Computed values

Pb3SnS4 (P-1), neutral S-on-Sn antisite, 32-atom cell, from the pure elements by DFT (r2SCAN) (remark: doubtful) => formation energy E$_{f}$ 1.3 eV
CaMg$_{4}$Ag$_{2}$ (P4$_{2}$/mnm) by PET-OMAD-S (machine-learned potential) => bulk modulus B 44 GPa
Ni$_{7}$In$_{3}$(010) slab (C2/m), 7.6 Å film by hybrid DFT (HSE06) (remark: doubtful: it includes the strain energy of another functional's geometry) => surface energy 1.6 J/m²
AgCu5 (Cmmm), (100) surface, 10.9 Å film by hybrid DFT (HSE06) (remark: doubtful: it includes the strain energy of another functional's geometry) => surface energy 1.2 J/m²